Computed values

Q: What does ωB97M(2) with measured sublimation enthalpies give for the reaction MoO2(acac)2(g) + 1/6 O3(g) → Mo(s) + 7/2 CH3CHO(g) + 3 CO(g) (acac: acetylacetonate) (remark: the same calculation in ωB97M-V missed its lab check)?
A: The reaction enthalpy ΔH at T = 298 K is 3.24 eV.

Q: What does ωB97M-V with measured sublimation enthalpies give for the reaction Ir(CH2CHCHCH2)Cp(g) + 2 HCHO(g) → Ir(s) + 9/2 C2H2(g) + 2 CO(g) + 3 H2(g) (remark: this method missed its lab check)?
A: The reaction enthalpy ΔH at T = 298 K is 8.30 eV.

Task: estimate the ωB97M(2) with measured sublimation enthalpies result for the reaction Ru(acac)2(CO)2(g) + 6 H2O(g) → Ru(s) + 12 CO(g) + 13 H2(g) (acac: acetylacetonate) (remark: the same calculation in ωB97M-V missed its lab check).
Answer: reaction enthalpy ΔH at T = 298 K 13.10 eV